Simulation summary

| Formula | Case | Theory | Remark | Dissociation energy into 2 separate interstitial H atoms 5.5 Å into amorphous La2O3 (positive if bound), Fermi level at the conduction band minimum of amorphous La2O3 [eV] |
|---|---|---|---|---|
| O vacancy with 2 added H atoms near the amorphous La2O3/amorphous SiO2 interface | 1.8 Å into the amorphous La2O3 from interface 1 | DFT-HSE06 | one site in one model; not checked against measurements | -0.57 |